- SiTe (space group R3m), (01-15) surface: r2SCAN+D4 E$_{surf}$ 0.4 J m⁻²
- antifluorite Li$_2$Se: r2SCAN with the gap of HSE06, with independent particles film extinction coefficient at 193 nm 1.31, optical constant n of the film at a wavelength of 193 nm 2.99